Calculated properties

Compound & Symmetry & Method & Result \\
\hline
Pd$_{2}$GeSi & Pmn2$_{1}$ & r2SCAN & PDOS(E$_{F}$) of palladium 4d orbitals per eV per atom of Pd 0.16; PDOS(E$_{F}$) of germanium 4s orbitals per eV per atom of Ge 0.072; PDOS(E$_{F}$) of germanium 4p orbitals per eV per atom of Ge 0.26; PDOS(E$_{F}$) of silicon 3p orbitals per eV per atom of Si 0.22 \\
YZn$_{8}$ & I4/mmm & r2SCAN & PDOS(E$_{F}$) of yttrium 4d orbitals per eV per atom of Y 0.78; PDOS(E$_{F}$) of zinc 3d orbitals per eV per atom of Zn 0.007 \\
Ti5Sb3Se & P63/mcm & r2SCAN & PDOS(E$_{F}$) of titanium 3d orbitals per eV per atom of Ti 1.23; PDOS(E$_{F}$) of antimony 5s orbitals per eV per atom of Sb 0.018; PDOS(E$_{F}$) of antimony 5p orbitals per eV per atom of Sb 0.11; PDOS(E$_{F}$) of selenium 4p orbitals per eV per atom of Se 0.14 \\
NiCu$_{15}$ & P-6m2 & r2SCAN & PDOS(E$_{F}$) of nickel 3d orbitals per eV per atom of Ni 0.73; PDOS(E$_{F}$) of copper 3d orbitals per eV per atom of Cu 0.12 \\
Cs$_{2}$MoI$_{5}$Br & I4mm & r2SCAN+U+rVV10 & PDOS(E$_{F}$) of molybdenum 4d orbitals per eV per atom of Mo 0.32; PDOS(E$_{F}$) of iodine 5p orbitals per eV per atom of I 0.59; PDOS(E$_{F}$) of bromine 4p orbitals per eV per atom of Br 0.010 \\
Cr$_{2}$Mn$_{21}$C$_{6}$ & P1 & r2SCAN & PDOS(E$_{F}$) of chromium 3d orbitals per eV per atom of Cr 0.26; PDOS(E$_{F}$) of manganese 3d orbitals per eV per atom of Mn 0.52; PDOS(E$_{F}$) of carbon 2p orbitals per eV per atom of C 0.087 \\
Fe3Ni & P2/m & r2SCAN & PDOS(E$_{F}$) of iron 3d orbitals per eV per atom of Fe 0.46; PDOS(E$_{F}$) of nickel 3d orbitals per eV per atom of Ni 0.57 \\
Sc$_{2}$Rh$_{2}$Ga$_{3}$ & C2/m & r2SCAN & PDOS(E$_{F}$) of scandium 3d orbitals per eV per atom of Sc 0.67; PDOS(E$_{F}$) of rhodium 4d orbitals per eV per atom of Rh 0.26; PDOS(E$_{F}$) of gallium 4s orbitals per eV per atom of Ga 0.034; PDOS(E$_{F}$) of gallium 4p orbitals per eV per atom of Ga 0.31 \\